{"compound": "HoClF₂", "space_group": "P4₂/mnm, #136", "method": "r2SCAN", "formation energy [eV/atom]": -3.82}
{"compound": "Pt₆S₅Br₂", "space_group": "Imm2, #44", "method": "HSE06+D3", "formation energy [eV/atom]": -0.31}
{"compound": "Fe5AsS4", "space_group": "P4/n", "method": "r2SCAN+rVV10", "formation energy [eV/atom]": -0.39}
{"compound": "WIr₂B₃", "space_group": "P-6m2, #187", "system": "spin-restricted", "method": "r2SCAN", "formation energy [eV/atom]": -0.14}
{"compound": "Sc6NiSnTe", "space_group": "P-6", "method": "PBE", "formation energy [eV/atom]": -0.60}
{"compound": "Be₂B₂O₅", "space_group": "Ccc2, #37", "method": "r2SCAN", "formation energy [eV/atom]": -2.70}
{"compound": "AcI₃", "space_group": "P6₃/m, #176", "method": "r2SCAN+rVV10", "formation energy [eV/atom]": -1.84}
{"compound": "Y2O3", "space_group": "R-3", "method": "r2SCAN", "formation energy [eV/atom]": -3.84, "observed": "Y2O3 (Ia-3): formation enthalpy -440 kcal/mol (298 K)"}